{"formula": "ML GeS (structure type: SnS)", "case": "with +1% biaxial strain applied, after relaxing an initially polar structure", "xc": "DFT (LDA)", "remark": "not checked against measurements", "energy of the valence band top measured from the vacuum level above [eV]": -4.840, "E_CBM w.r.t. the vacuum above the top surface [eV]": -3.514}
{"formula": "non-crystalline Si2N2O with functional groups at areal densities of 1.7 nm⁻² (NH2), 3.4 nm⁻² (OH) and 3.4 nm⁻² (NH)", "case": "etch step (*O)SiF3 + HF(g) → *OH + SiF4(g) (HF breaking the last Si-O back bond; once the site has reacted with 2 HF; the site also has a dative bond to *NH2), at the Si that starts bonded to F at 1.64, F at 1.64, F at 1.67, N at 1.75 and O at 1.77 Å, whose 1.77 Å bond breaks, 1.18 nm² cell", "xc": "HSE06-D3(BJ)//r²SCAN+rVV10", "remark": "r2SCAN+rVV10 missed its lab check on barriers; a higher saddle may lie on the way; its edge-sharing tetrahedra may be unusually reactive; one patch of a glass that a learned potential made; one site of one small amorphous model; other bonds change too; the reference surface relaxed to a lower form; the saddle covers only a later part of the step; the saddle covers only part of the step; the surface is metastable, as it has a lower form", "reverse activation barrier with respect to the adsorbed final state [eV]": 1.72}
{"formula": "the reaction Ru(dmpd)* + H* → Ru* + Hdmpd* on Ru(0001)", "case": "Hdmpd: 2,4-dimethyl-1,3-pentadiene, dmpd: 2,4-dimethylpentadienyl", "xc": "rev-vdW-DF2", "remark": "the saddle is only one stage's, and another may be higher; DFT didn't follow the whole path", "Ru-C separation at the saddle point for the dissociating bond [Å]": 2.79, "forming C-H bond distance at the TS [Å]": 1.12, "magnitude of the imaginary vibrational wavenumber at the saddle point, slab kept rigid [1/cm]": 59, "total net Bader charge of the adsorbed species in the TS geometry [e]": -0.40, "zero-point energy correction to the forward activation energy [eV]": 0.12}
{"formula": "bare anatase TiO2(101)", "case": "ordered monolayer of the phosphonic acid C4H11O3P (R-PO(OH)2 → RPO3H* + H*, R = butyl, H* on a surface anion), 2.58 molecules per nm², 1 per cell", "xc": "r²SCAN+rVV10 on rev-vdW-DF2 geometries", "remark": "not checked against measurements", "grafting energy per molecule from the vapour onto the ungrafted surface (favourable when negative) [eV]": -2.82}